Computed values

CH$_{3}$C(CH)OH adsorbed on the Mo (110) facet; optB88-vdW//rev-vdW-DF2 (remark: the same calculation in rev-vdW-DF2 missed its lab check); formation energy relative to CH$_{4}$(g), H$_{2}$O(g) and H$_{2}$(g): 1.62 eV
Ca adatom on a free-standing h-BN monolayer with a 21.8° 5-7 grain boundary with B-B bonds, adsorption geometry, approach from the underside; r²SCAN+rVV10 (remark: this method missed its lab check); height above the mid-plane of the sheet: -2.07 Å
gas-phase reaction ZnH(iBu) → ZnH2 + Me2C=CH2; transition-state theory on r²SCAN-D4//PBE0-D3(BJ) (remark: not checked against measurements); log10 of the first-order rate coefficient at the high-pressure limit, in s⁻¹, at 200 °C: -3.8; log10 of the first-order rate coefficient at the high-pressure limit, in s⁻¹, at 300 °C: -0.8; log10 of the first-order rate coefficient at the high-pressure limit, in s⁻¹, at 400 °C: 1.3
one Sc atom on free-standing pristine monolayer h-BN, where it lands, in a periodic sheet of 72 atoms; r²SCAN+rVV10; HOMO level, with the atom-side vacuum level as zero: -3.10 eV; bottom empty electronic level, measured from the vacuum level on the side where the atom sits: -1.82 eV